Simulation summary

1. reaction MoO2(acac)2(g) + 2 SiH4(g) → Mo(s) + 2 Hacac(g) + 2 SiO(g) + 3 H2(g), Hacac: acetylacetone (enol), acac: acetylacetonate: optB88-vdW//rev-vdW-DF2 (remark: this method missed its lab check, putting depositions too far uphill) reaction energy (electronic) 3.27 eV, free energy change of the reaction at 200 °C, 1 bar of each gas 0.48 eV, free energy change of the reaction at 300 °C, 1 bar of each gas -0.08 eV, free energy change of the reaction at 400 °C, 1 bar of each gas -0.64 eV